Calculated properties

r2SCAN run on monoclinic ZrO2 (P21/c), B migration by the interstitial mechanism, path: the lowest for long-range travel along one line, charge +3 (remark: a rival form or path lies close; not checked against measurements) finished: lowest principal value of the saddle's elastic dipole less the ground state's orientation average (positive if it expands the crystal) = -14.0 eV, middle principal value of the saddle's elastic dipole less the ground state's orientation average (positive if it expands the crystal) = -6.2 eV, highest principal value of the saddle's elastic dipole less the ground state's orientation average (positive if it expands the crystal) = 5.0 eV
r2SCAN run on R3m-phase InGaZnO4 doped on the Ga site at B/(B + Ga) = 25 at.% (3.1×10²¹ B atoms/cm³), crystal with Ga and Zn in separate layers, periodic array of neutral dopants, at the undoped r2SCAN lattice, site symmetry 3m (remark: not checked against measurements) finished: mean nearest-neighbor distance of B = 1.866 Å, shortest nearest-neighbor distance of B = 1.465 Å, longest nearest-neighbor distance of B = 3.177 Å, displacement of B from the lattice site = 0.34 Å, mean nearest-neighbor distance of the replaced atom in the undoped host = 1.932 Å, mean linear lattice strain if the cell were freed = -0.779 %
HSE06 on r2SCAN geometries run on amorphous 3:1:2 indium-gallium-zinc oxide, O atom (bonded to 1 In, 1 Ga and 1 Zn at 1.82 to 2.08 Å), melt-quench model no. 5, without defects (remark: such values missed their lab check; a learned potential made the glass) finished: quadrupole coupling C_Q of ¹⁷O = 5.86 MHz
transition-state theory on rev-vdW-DF2//r2SCAN+rVV10 run on clean ruthenium (0001) surface, bis(2,4-dimethylpentadienyl)ruthenium adsorbed on a full inhibitor layer of acetic acid (bound by AcOH → C2H3O2* + ½ H2; 7.6 per nm²), 1.57 nm² surface unit cell, gas-phase pressure of 10 Pa (remark: not checked against measurements; with estimated vibrations) finished: log10 of the equilibrium fractional coverage by the intact molecule, ignoring reactions (250 °C) = -11.7
PBE0-D3(BJ)/SMD//B3LYP-D4 run on Sn-O bond-breaking step in wet etching of SnO2 (modeled by the Sn(OH)2F-OSn(OH)3 cluster) by liquid water, model with 3 extra explicit waters, bond hydrolysis in pure water (remark: this method missed its lab check; includes the metal's uptake of water; the metal may hold too few waters; forms with a further bridge, which can be much lower, were left out) finished: Gibbs energy of the reactant complex relative to the separated reactants (25 °C) = -89.3 kJ/mol, Gibbs energy of the transition state relative to the separated reactants (Sn-O breaks, 25 °C) = -50.0 kJ/mol, Gibbs energy of the product complex relative to the separated reactants (25 °C) = -65.9 kJ/mol
r2SCAN ΔSCF run on amorphous InGaZnO4 (cooled at 3 K/ps), O atom (of a hydroxyl; neighbours Zn at 2.13 Å (which has 5 O), In at 2.21 Å (5 O), In at 2.49 Å (6 O); H at 0.970 Å; 0.97 Å from the defect) at interstitial H (charge +1; as a hydroxyl; nearest metals Zn at 2.4 Å, Zn at 2.5 Å, In at 2.6 Å, In at 2.8 Å and Ga at 3.3 Å) (remark: a learned potential made the glass; without the cell's charged background, about 0.2 eV higher per unit of positive charge) finished: core-level O 1s binding-energy shift (relative to its element's mean in the defect-free film) = 1.54 eV
DD-PBE0 run on molecular O2 interstitial defect in amorphous InGaO (In/Ga = 3/1), EF = EC, O2 gas reference, site bordering a void, molecular O2 with S = 1 for q = 0, O–In bond length 2.64 Å, other O without metal bonds (remark: a learned potential made the glass; not checked against measurements, and a related check on crystals missed; without dispersion; one site in one model) finished: formation energy (charge 0) = 1.71 eV, formation energy (charge -1) = 0.87 eV, formation energy (charge -2) = 0.37 eV
r2SCAN run on amorphous oxide of In and Zn in the atomic ratio 2:1, O atom (bonded to 4 In; 2.90 Å from the defect) at an O vacancy (charge 0; the missing O was bonded to 3 In; nearest metals In at 1.6 Å, In at 2.0 Å, In at 2.3 Å, In at 3.6 Å and In at 3.6 Å) (remark: such values missed their lab check; a learned potential made the glass; it may ionize in a larger cell) finished: quadrupole coupling C_Q of ¹⁷O = 2.16 MHz, field-gradient asymmetry η = 0.50
HSE06 run on low quartz (SiO2), Sn_Si–F_O center, charge 0, spin 1/2, about C1 symmetry, nucleus: O with 2 Si at 1.62 to 1.63 Å, 3.15 Å from the atom with the most spin finished: isotropic ¹⁷O hyperfine coupling a = -19.2 MHz, axial ¹⁷O hyperfine coupling b (A∥ = a + 2b) = -3.31 MHz, quadrupole coupling eQVzz/h of ¹⁷O = -5.34 MHz, field-gradient asymmetry η = 0.20, net spin on the atom (in its Voronoi cell) = 0.039 electrons, net s spin on the atom (in its PAW sphere) = 0.002 electrons
HISS run on monoclinic Ga2O3, H_i–V_O center, 3-fold Ga-coordinated O site, mean distance 1.91 Å, total magnetic moment 0 μB for q = +3 and 1 μB for q = +2, metastable configuration for q = +3 (remark: it has rearranged away from the named sites; one charge is never the lowest (negative U); the pair isn't bound at some charges; the host also self-traps holes; such values missed their lab check) finished: vertical emission energy if radiative (hole capture at charge +2) = 0.98 eV
HISS run on an O vacancy in amorphous In-Ga-Zn oxide (In:Ga:Zn = 1:3:2), 168-atom sample no. 6 (remark: a learned potential made the glass; not checked against measurements) finished: transition level below conduction band (+2/0, between each charge's most stable site) = 0.40 eV
ωB97M-V//PBE0-D3(BJ) in PySCF run on the gas-phase reaction AsH2(OH) → AsH2 + OH (remark: not checked against measurements) finished: bond dissociation enthalpy at 298 K = 324.5 kJ/mol
r2SCAN + Boltzmann transport with a constant relaxation time run on Ti5CuSb3 (P63/mcm), r2SCAN structure (remark: this method missed its lab check on Hall coefficients for a constant mean free path; so anisotropic that a polycrystal's value can lie far from the mean) finished: ordinary weak-field Hall coefficient at 295 K (negative if electron-like) (field along a) = 6.42 ×10⁻¹⁰ m³/C, ordinary weak-field Hall coefficient at 295 K (negative if electron-like) (field along c) = -16.6 ×10⁻¹⁰ m³/C, ordinary weak-field Hall coefficient at 295 K (negative if electron-like) (averaged over directions) = -1.26 ×10⁻¹⁰ m³/C
one-shot HSE06 on r2SCAN+rVV10 orbitals and geometries run on a free-standing (-101) film of 8 cation layers cut from monoclinic (P21/c) HfO2, with 2 × (O replaced by 2 F) on each face per 35 Å² cell (remark: not checked against measurements) finished: surface energy (mean of both faces, relative to the crystal and free HF and H2O at 0 K) = -0.51 J/m2, energy relative to the bulk monoclinic (P21/c) phase and free HF and H2O at 0 K = -137.2 meV per cation, energy change from the bare film (per O replaced by 2 F, taking up HF and giving off H2O, negative if favorable) = -2.143 eV, change in ionisation energy from the bare film (from the bulk band edge, mean of both faces) = 2.23 eV
HSE06 run on titanium on the hafnium site near the interface of a-HfO2 on a-SiO2, 0.4 Å deep in the a-HfO2 layer measured from interface 2, bonded to 7 O (remark: one site in one model; the glass itself may hold the carrier; includes a wider rearrangement of the stack; not converged with the cell's size; this method missed its lab check; includes rebonding) finished: vertical level above valence band of amorphous HfO2 (charge -3 to -4) = 6.13 eV, relaxation energy after the vertical transition (charge -3 to -4) = 0.93 eV, vertical level above valence band of amorphous HfO2 (charge -4 to -3) = 4.12 eV, relaxation energy after the vertical transition (charge -4 to -3) = 1.09 eV, mass-weighted displacement ΔQ between the charge states (-3/-4) = 3.1 amu^½ Å
PBEsol (partly with r2SCAN force constants) + T-matrix and Boltzmann transport run on B1 MgO, As_O, defect charge -1, carrier-phonon scattering not included (remark: the same calculation in r2SCAN missed its lab check on dopants that give free carriers; the defect's scattering is probably a little low) finished: lattice thermal conductivity at 300 K (1e17 defects/cm³) = 54.2 W/(m K), lattice thermal conductivity at 300 K (1e18 defects/cm³) = 53.8 W/(m K), lattice thermal conductivity at 300 K (1e19 defects/cm³) = 50.2 W/(m K), lattice thermal conductivity at 300 K (1e20 defects/cm³) = 35.1 W/(m K), lattice thermal conductivity at 300 K (1e21 defects/cm³) = 15.7 W/(m K)
HSE06 run on β-Si3N4 (P63/m), Gd on Si's site, with the pure elements as reservoirs (remark: the guest's 4f shell is frozen; not checked against measurements) finished: formation energy with Fermi level in mid gap = 2.29 eV, most stable charge with Fermi level in mid gap = -1 e, formation energy with Fermi level at valence band top (charge 0) = 4.05 eV, formation energy with Fermi level at valence band top (charge -1) = 5.18 eV
r2SCAN run on O at an interstitial site in the Σ3(111)[1-10] symmetric tilt grain boundary of bcc Mo, GB coverage: 1 O/(0.17 nm²), loading: tension along the GB normal, T: 0 K, lateral lattice: fixed, bicrystal: 30 sites, min. width: 4.5 Å, GB spacing: 14 Å (remark: not checked against measurements; usually a few % past an instability) finished: ideal tensile strength (the highest normal stress) = 21.3 GPa
ωB97M-V//ωB97X-D3(BJ) run on the gas-phase dissociative ionization e⁻ + Mo(NMe2)4 → Mo(NMe2)3⁺ + NMe2 + 2 e⁻ (remark: not checked against measurements; a ground state's spin is unsure) finished: thermochemical threshold energy at 0 K = 8.72 eV
r2SCAN+rVV10 run on slab model of the orthorhombic Pbcn Hf0.5Zr0.5O2 (110) surface (free-standing, 4 cation layers), indexed with a = 5.0 Å, b = 5.7 Å, c = 5.2 Å, alternating Hf/Zr layers, no adsorbates (remark: not checked against measurements) finished: mean bond length of O bound to 2 cations (at the surface) = 2.00 Å, mean Bader charge of O bound to 2 cations (at the surface) = -1.25 e, mean bond length of O bound to 3 cations (at the surface) = 2.09 Å, mean Bader charge of O bound to 3 cations (at the surface) = -1.35 e
transition-state theory on optB88-vdW//r2SCAN+rVV10 run on clean copper (111) surface, reaction C2H3O2* → CH3* + CO2 at a full inhibitor layer of acetic acid (bound by AcOH → C2H3O2* + ½ H2; 6.7 per nm²), simulation cell cross-section 1.48 nm² (remark: r2SCAN+rVV10 missed its lab check on layers' densities and losses; a surface atom is also pulled from its site; with estimated vibrations) finished: Arrhenius activation energy of the forward reaction (250 °C) = 2.28 eV, log10 of the rate constant of the forward reaction in s⁻¹ (250 °C) = -8.8, log10 of the reverse rate constant in s⁻¹ (250 °C) = 12.0
rev-vdW-DF2 run on ZrBr2 adsorbed on Si-terminated ZrSi2(021) (axes c < a < b) finished: shortest bond from adsorbate Zr to surface Si = 2.63 Å, shortest bond from adsorbate Zr to surface Zr = 3.37 Å, shortest bond from adsorbate Br to surface Zr = 2.96 Å, longest Zr-Br bond length within the adsorbate = 2.62 Å
r2SCAN run on amorphous 2:3:1 indium-gallium-zinc oxide, Ga atom (neighbours O at 1.84, 1.86, 1.94 and 1.96 Å; nearest metal In at 2.99 Å; 2.01 Å from the defect) at an O vacancy (charge +1; the missing O was bonded to 1 In and 2 Ga; nearest metals Ga at 1.8 Å, Ga at 2.0 Å, In at 2.3 Å, Ga at 3.4 Å and Zn at 3.6 Å) (remark: not checked against measurements; a learned potential made the glass; this method's Ga and In couplings were 30 to 70% too small in two measured radicals; the isotropic part lacks core polarization; this form is never the stable one in HSE06) finished: isotropic ⁶⁹Ga hyperfine coupling = 200 MHz, principal ⁶⁹Ga hyperfine value (smallest in size) = 184 MHz, principal ⁶⁹Ga hyperfine value (middle in size) = 188 MHz, principal ⁶⁹Ga hyperfine value (largest in size) = 227 MHz
r2SCAN on r2SCAN+rVV10 geometries run on adsorbate-free W(110), O atom (bonded to H and C, and to W of the surface) of intact adsorbed BuOH, θ = 0.88 nm⁻² finished: Bader charge of O (ground state) = -1.25 e, Bader charge of O (with the core hole, counting its charge) = -1.12 e, adsorbate's gain of Bader electrons with the core hole (which overstates the charge transfer) = 0.45